Within r2SCAN meta-GGA, MgRhNiIn in F-43m, #216 is found to have a formation energy of -0.38 eV atom⁻¹. KLiGa2S4 in I-4 was studied in PET-OMAD-S (machine-learned potential), where its minimum optical phonon frequency ω_min at the Γ point (imaginary modes negative) equals 78.34 1/cm. Cs2NaRhCl6 in Fm-3m was studied in PET-OMat-S (machine-learned potential), where its longitudinal sound speed in the polycrystalline material equals 3.136 km s⁻¹, its transverse acoustic velocity vT in polycrystalline form equals 1.703 km s⁻¹ and its Debye temperature ΘD from the average sound velocity equals 185.0 K. MgPbSn4Se3S3 in P2/m, #10 was studied in MACE-MPA-0 (machine-learned potential), where its Debye temperature ΘD from the average sound velocity equals 213.6 K. Within AM05, RhAuSn2 in P-3m1, #164 (same cell size and shape as NiAuSn2) is found to have an electronic density of states near the Fermi level (within about 0.2 eV) of 0.399 states/eV per atom and an average Fermi velocity of 8.936 10⁵ m/s. ZnGa3Al4 in Imm2, #44 was studied in PET-OMAD-S (machine-learned potential) (remark: without LO-TO splitting), where its highest Γ-point phonon frequency equals 330 1/cm. Within CHGNet 0.3.0 (machine-learned potential), InAl3N4 in R3m, #160 ((0001) plane strained biaxially by +1.2%) is found to have an energy difference ΔE with respect to the unstrained lattice of 2.983 meV atom⁻¹ and a mean in-plane stress (negative in compression) of 3.378 GPa. Within r2SCAN meta-GGA, FePtNi2N in P4/mmm (remark: not the ground state) is found to have a net magnetic moment μ of 0.12 μB per atom. Within DFT (PBEsol), In2Al2AsP3 in P-4m2 is found to have a G_Hill of 36.94 GPa, a Young's modulus (Voigt–Reuss–Hill average) of 94.80 GPa, a stiffness matrix element C11 of 130.4 GPa, a stiffness matrix element C12 of 32.47 GPa and a stiffness matrix element C13 of 56.50 GPa. Within HSE06 hybrid DFT, SrCaHf2N4 in P4mm, #99 ((001) plane strained biaxially by +1.6%) is found to have a computed lowest direct band-gap energy E_dir of 2.570 eV. Within DFT (PBEsol), VWC in P31m, #157 is found to have an electronic density of states near the Fermi level (within about 0.2 eV) of 0.537 states/eV per atom, a G_Hill of 161.8 GPa, a Young's modulus (Voigt–Reuss–Hill average) of 413.7 GPa, a stiffness matrix element C11 of 519.6 GPa, a stiffness matrix element C12 of 199.7 GPa and a stiffness matrix element C13 of 217.9 GPa. NbTiMo2 in Imm2, #44 was studied in HSE06 hybrid DFT, where its electronic density of states near the Fermi level (within about 0.2 eV) equals 0.626 states/eV per atom and its average Fermi velocity equals 5.041 10⁵ m/s.